With LDA, we obtain for MgScPtCu (F-43m, no. 216) a formation energy of -0.68 eV per atom.
Calculations on SnSbAsO6 (P312, no. 149) with GGA-PBEsol yield a formation energy of -1.34 eV per atom.
Calculations on BaN3Cl (P21/m, no. 11) with LAK yield a formation energy of -1.16 eV per atom.
With vdW-DF, we obtain for InNbF6 (Fm-3m, no. 225) a formation energy of -3.08 eV per atom.
With MACE-MPA-0 (machine-learned potential), we obtain for Y3LuGa4 (Cm) a formation energy of -0.66 eV per atom.
Calculations on Nb2TiNi (P4mm) with GGA-PBEsol yield a formation energy of -0.10 eV per atom.
Calculations on GaAl3P3As (R3m) with MACE-MPA-0 (machine-learned potential) yield a formation energy of -0.54 eV per atom.
With r²SCAN, we obtain for ZrNbIn (I4mm) a formation energy of -0.11 eV per atom.
Calculations on Co3In2B2 (Cmmm) with HSE yield a formation energy of 0.02 eV per atom.
Calculations on Ca3La3Rh3Pd2Pt (C2, no. 5) with r²SCAN yield a formation energy of -0.76 eV per atom.
Calculations on RuIn3 (P42/mnm) with GGA-PBEsol yield a formation energy of -0.15 eV per atom.
Calculations on ordered GaTe0.75Se0.25 (P3m1, no. 156) with rVV10 yield a formation energy of -0.37 eV per atom.
With GGA-PBEsol, we obtain for Pt2AuCu (P4mm) a formation energy of -0.04 eV per atom.
With r²SCAN, we obtain for Tl2Ga3P3S3 (Pm, no. 6) a formation energy of -0.38 eV per atom.
With GGA-PBEsol, we obtain for Sc2RuCo (Fm-3m, no. 225) a formation energy of -0.45 eV per atom.
With PET-MAD-S 1.6 (machine-learned potential), we obtain for In2GaAs2Sb (P-3m1, no. 164) a formation energy of -0.05 eV per atom.